When SrLaFeSnO6 in Pc is calculated with r²SCAN (remark: not the ground state), the maximum local spin moment is 4.056 μB.

We ran PET-OMat-S (machine-learned potential) on the In<sub>Al</sub> defect in cubic Nb-Ir-Cu-Al compound NbIrCuAl in F-43m (1 in 8) and found that its substitution energy is 1.2 eV.

We ran LDA on a neutral Ga vacancy in Ti3Ga2N in P4132 (24-atom cell, from the pure elements) (remark: doubtful: it includes the strain energy of another functional's geometry) and found that its defect formation enthalpy ΔH<sub>f</sub> is 2.7 eV.

We ran GGA-PBEsol on the (100) surface of CaIrSn3 in I4mm (7.1 Å film) (remark: doubtful: the cells may differ in a second way, such as a distortion that only some of them made, so their differences needn't come from the stated change) and found that its γ<sub>surf</sub> is 0.8 J/m^2.

We ran GGA-PBEsol on the neutral v<sub>Ag</sub> defect (site 2 of 2) in monoclinic Au-Ag compound Au<sub>2</sub>Ag<sub>3</sub> in C2/m (30-atom cell, Ag-rich) and found that its defect formation enthalpy ΔH<sub>f</sub> is 1.0 eV.

When KC2N2I in C2/m is calculated with HSE, the calculated maximum gap around the Fermi energy is 5.861 eV and the calculated energy gap between occupied and unoccupied states is 5.861 eV.

When tetragonal Ni-Cu compound Ni<sub>3</sub>Cu<sub>4</sub> in I4/mmm is calculated with r2SCAN+rVV10, the mean density of states in a window of roughly ±0.4 eV centred on E<sub>F</sub> is 0.768 states/eV per atom, the spin polarisation in the vicinity of the Fermi level is -37.67 % and the maximum local spin moment is 0.678 μB.

We ran MS1 on the (001) facet of orthorhombic palladium gallium germanide Pd<sub>8</sub>GaGe<sub>2</sub> in Immm (17.4 Å film) and found that its work function φ is 4.8 eV.